## polar orthorhombic (Pca21) ZrO2 with Ce on 6.25% of the cation sites, (111) film at +1% biaxial strain, one quasi-random Zr30Ce2O64 cell, uniform polarization reversal through the tetragonal structure
HSE06 on r2SCAN+rVV10 geometries results
remark: not checked against measurements
ferroelectric switching barrier: 27.9 meV per formula unit

## molybdenum disilicide (I4/mmm, no. 139), vacancy-mediated migration of beryllium, on the Si sublattice, in a pair with one Si vacancy
DFT (r2SCAN) results
remark: not checked against measurements; activation energies built on it missed their lab check
migration barrier within the (001) plane: 0.53 eV
upper bound on the migration barrier for three-dimensional diffusion: 1.62 eV
highest saddle-point energy for solute jumps, relative to the most stable solute–vacancy pair: 0.53 eV

## α-Al2O3 (R-3c), C on O's site next to C on O's site, charge 0, C1 symmetry, local vibrational mode: the only one, mainly a stretch of C-C
DFT (r2SCAN) results
remark: its lab check passed, but had no case like this
harmonic frequency ω: 1183 cm⁻¹
wavenumber ν̃ in the harmonic approximation with both defect C atoms labelled with C-13 instead of C-12: 1137 cm⁻¹

## interstitially incorporated Y in amorphous Ru50Zr50, relaxed from the largest voids, site-averaged
DFT (r2SCAN) results
remark: a learned potential made the glass
Bader partial charge of yttrium at rest, not at the saddle point: 1.35 e
QTAIM atomic volume of Y at the equilibrium position: 15.5 Å³
local magnetic moment of Y in the relaxed position: 0 μ_B
nearest-neighbour distance from Y at its equilibrium position: 2.75 Å

## HfZrO4 (Pc), Ta on Hf's site next to Y on Zr's site, polar orthorhombic phase, Hf and Zr in alternate (001) planes, charge +1, spin 1/2, about C1 symmetry, nucleus: Zr with 7 O at 1.98 to 2.32 Å, 3.1 Å from the atom with the most spin
PBEsol on HSE06 geometries results
remark: a lower, rearranged state exists; the isotropic part lacks core polarization
⁹¹Zr anisotropic hyperfine coupling constant b (A∥ = a + 2b): -0.51 MHz

## wurtzite GaN (P63mc), Ca on Ga's site next to interstitial Be, in its lowest form at each charge
DFT (r2SCAN) results
remark: not checked against measurements
lowest principal value of the defect elastic dipole, q = +1, Fermi energy at the valence-band maximum (expansion positive): 18.8 eV
intermediate principal value of the elastic dipole tensor (positive = expansive) for charge state +1, Fermi level at the VBM: 19.1 eV
elastic dipole tensor, max. principal value (q = +1, E_F at VBM, > 0 for expansion): 24.9 eV

## LaAlO3 (amorphous), one Ne atom, energetically preferred site in one glass model, centered 2.56 Å from the nearest atom of the unperturbed network, closest approach Ne–O at 2.64 Å, guest at rest
r2SCAN+rVV10 results
remark: a learned potential made the glass
highest harmonic frequency of the guest (host atoms fixed): 250 cm⁻¹
2nd highest harmonic frequency from the guest-only partial Hessian: 200 cm⁻¹
guest harm. vib. freq. (3rd highest, glass fixed): 90 cm⁻¹

## A-type lanthana, copper at the lanthanum position (CuLa), charge +1, spin 1/2, about C1 symmetry, nucleus: La with 7 O at 2.33 to 2.81 Å, 2.81 Å from the atom with the most spin
r2SCAN on HSE06 geometries results
remark: a lower, rearranged state exists
∫(ρ↑ − ρ↓) dV over the atom's Voronoi cell: -0.005 electrons

## BN (F-43m), Ti on B's site, charge 0, spin 1/2, about D2d symmetry, nucleus: Ti with 4 N at 1.85 Å, part of the defect and with the most spin
DD-PBE0 on HSE06 geometries results
remark: transition-metal guests' couplings missed their lab check; the orbital term is left out, and may be large
axial component of the ⁴⁷Ti hyperfine tensor, (A∥ − a_iso)/2: 15.7 MHz

## amorphous indium-gallium oxide (1:5 In:Ga), Ga atom (bonded to 4 O; 3.40 Å from the defect) at interstitial H (charge +1; as a hydroxyl; nearest metals Ga at 2.4 Å, Ga at 2.5 Å, In at 2.5 Å, Ga at 2.7 Å and Ga at 3.3 Å)
LAK on r2SCAN geometries results
remark: such values missed their lab check; a learned potential made the glass
C_Q (e²qQ/h) of ⁷¹Ga: 17.8 MHz

## AlSb (F-43m), Fe on Al's site, charge -1, 4 unpaired electrons, no free-carrier scattering, 1e20 defects/cm³
r2SCAN + T-matrix and Boltzmann transport results
remark: this method missed its lab check on dopants that give free carriers; the defect's scattering is probably a little low; leaves out scattering by the defect's spin or reorientation
lattice contribution to thermal conductivity at 300 K including boundary scattering with L_b = 20 nm: 4.84 W/mK
lattice contribution to thermal conductivity at 300 K including boundary scattering with L_b = 100 nm: 10.8 W/mK
lattice contribution to thermal conductivity at 300 K including boundary scattering with L_b = 1000 nm: 21.5 W/mK

## Si on Hf's site near the interface of HfO2/SiO2 on Si(001), 0.2 Å into the amorphous SiO2 from interface 3, the second interface of SiO2 with HfO2, at a site bonded to 6 O, Fermi level at the VBM of Si, against Si and hcp Hf
hybrid DFT (HSE06) results
remark: one site in one model; a hybrid's energy for a metal is a doubtful reference; not checked against measurements
formation energy (q = 0): 3.42 eV

## β-silicon nitride, carbon-hafnium pair (CSi–HfSi), M_tot = 0 μ_B at q = -2, M_tot = 1 μ_B at q = -3
hybrid DFT (HSE06) results
remark: it has rearranged away from the named sites; such values missed their lab check
structural relaxation energy of the q = -2 state from the atomic positions of the q = -3 state: 0.90 eV
HR factor, q = -2, starting at the q = -3 geometry: 13
effective phonon energy ħΩ in charge state -2, along the -2/-3 configuration coordinate: 60 meV
structural relaxation energy of the q = -3 state from the atomic positions of the q = -2 state: 0.83 eV
HR factor, q = -3, starting at the q = -2 geometry: 12
effective phonon energy ħΩ in charge state -3, along the -2/-3 configuration coordinate: 59 meV

## a-InGaZnO (In:Ga:Zn = 10:1:1), O atom (neighbours Ga at 1.94 Å (which has 5 O), In at 2.06 Å (5 O), In at 2.11 Å (6 O)), sample from quench run 4, no defects, structurally rearranged to lower energy, line broadening of 1 eV, absolute energy scale set by the measured peak of ZnO
r2SCAN with half a core hole results
remark: such values missed their lab check; a learned potential made the glass
leading-edge position of the O K-edge XAS at σ_abs = 0.25 Mb: 531.13 eV
center of gravity of the O K-edge absorption from 528 to 548 eV: 538.64 eV
position of the 1st of 2 absorption peaks at the O K edge: 534.3 eV
position of the 2nd of 2 oxygen K-edge absorption peaks: 541.2 eV

## Si2H6(a) → SiH3SiH2(a) + H(a) on Si-terminated TaSi2(10-12) predosed to a coverage of 9.2 Cl atoms/nm², surface cell area 1.53 nm²
rev-vdW-DF2 results
remark: this method missed its lab check on clean surfaces' barriers; the layer has a lower arrangement that the search missed; the surface itself rearranges; counts from the reactant's rearranged layer; the top may be too high, as its layer is in a higher form than the reactant's; may include a further rebuilding of the surface; the layer is metastable; no saddle was found on the path
apparent barrier along the proposed path, referenced to the gas-phase reactant: 1.27 eV

## freestanding nanosheet of polar Pmn2_1-phase HfO2 with (011) faces and 5 cation layers, hkl with respect to a = 3.4 Å, b = 5.1 Å, c = 3.8 Å, both surfaces with 1 adsorbed HF per 43 Å² supercell, surfaces named by the as-cut polarization direction
PBEsol on r2SCAN+rVV10 geometries results
remark: not checked against measurements; the film left that phase as it relaxed, and what it became depends on the search
slab energy in excess of the bulk crystal and free HF at 0 K, divided by the total area of both surfaces: 0.116 J/m²
ΔE vs. bulk m-phase (P21/c) and free HF at 0 K: 146.6 meV per cation

## an O vacancy with added Cl near the interface of monoclinic HfO2(001) on amorphous SiO2, 0.7 Å into the monoclinic HfO2 from interface 1
hybrid DFT (HSE06) results
remark: one site in one model; not checked against measurements
Cl binding energy at fixed charge state q = 0 (free-atom reference, positive = bound): 2.19 eV
binding energy (positive if bound) relative to a free Cl atom (Fermi level at the CBM of monoclinic HfO2): 2.46 eV

## bilayer of GaSe-type GaInS2 (S-Ga-In-S from the bottom) on HfSe2 in AbC BaaB stacking, site letters run upward, cations lowercase and anions uppercase, layers constrained to equal in-plane lattice constants
HSE06-D3(BJ) on r2SCAN+rVV10 geometries results
remark: not checked against measurements
change in electrostatic potential from the bottom vacuum to the top vacuum: -445.2 mV

## BH3* dissociation to BH2* and H* on the Mo(110) surface at a Cp precoverage of 2.3 nm⁻², surface cell area 1.75 nm²
harmonic transition-state theory on rev-vdW-DF2 results
remark: this method missed its lab check on clean surfaces' barriers; the barrier may be too high, as the path starts above the reactants' lowest state
log10 k_f(200 °C) in s⁻¹: 8.5
log10 k_f(300 °C) in s⁻¹: 9.4
log10 k_f(400 °C) in s⁻¹: 10.0
log10 of the backward rate constant in site⁻¹ s⁻¹ at 300 °C and unit coverages: 7.6

## reaction Co(iPr-amd)2* → Co(CH3CH(CH2)NC(CH3)NCH(CH3)CH3)(iPr-amd)* + H* on Co/Si-terminated CoSi(100) precovered with 14.1 Si per nm², 1.56 nm² cell, iPr-amd: N,N'-diisopropylacetamidinate
rev-vdW-DF2 results
remark: this method missed its lab check on clean surfaces' barriers; the surface itself rearranges; the clean surface was searched harder than the layer; DFT didn't follow the whole path; it binds differently on the clean surface
transition-state destabilization relative to the clean surface, both energies referenced to the gas (positive = less stable): 3.67 eV

## antiparallel two-layer stack with HfSe2 below, CdCl2 above and atomic planes ordered AbC BaC from the bottom up, site letters run upward, cations lowercase and anions uppercase, layers constrained to equal in-plane lattice constants
HSE06-D3(BJ) on r2SCAN+rVV10 geometries results
remark: not checked against measurements
change in electrostatic potential from the bottom vacuum to the top vacuum: 34.1 mV

## gaseous Ti(NMe2)2, name: bis(dimethylamido)titanium
binary-encounter-Bethe (BEB) theory on G0W0 levels//ωB97X-D3(BJ) results
remark: not checked against measurements
electron-impact ionisation rate coefficient for Maxwellian electrons at kT = 2 eV: 1.9e-15 m³/s
electron-impact ionisation rate coefficient for Maxwellian electrons at kT = 3 eV: 9.3e-15 m³/s
electron-impact ionisation rate coefficient for Maxwellian electrons at kT = 5 eV: 4.3e-14 m³/s
electron-impact ionisation rate coefficient for Maxwellian electrons at kT = 10 eV: 1.8e-13 m³/s

## zircon-type ZrSiO4, lanthanum-nitrogen pair (LaZr–NO), charge 0, spin 1, about Cs symmetry, nucleus: Zr with 7 O at 2.05 to 2.30 Å and 1 N at 2.29 Å, 2.29 Å from the atom with the most spin
r2SCAN on HSE06 geometries results
remark: the ground state is unsure; the isotropic part lacks core polarization; in a test radical the isotropic part was over 25% off the all-electron value
⁹¹Zr anisotropic hyperfine coupling constant b (A∥ = a + 2b): 0.68 MHz

## Hf_Si near the HfO2/Si(001) interface, 1.3 Å into the Si from interface 2, the lower (001) face of Si against HfO2, at a site bonded to 4 Si
HISS results
remark: one site in one model; shallow levels aren't counted; includes a wider rearrangement of the stack; its depth differs with its charge
equilibrium trap charge state with E_F at E_v of Si: 2 e
q(E_F = E_C), Si: -2 e